diffusion of the pair of substitutional Al and a vacancy on Si sites along the (110) twin boundary in MnP-type NiSi; RPBE (remark: not checked against measurements); segregation energy relative to the same defect in bulk NiSi (negative = favourable) -0.83 eV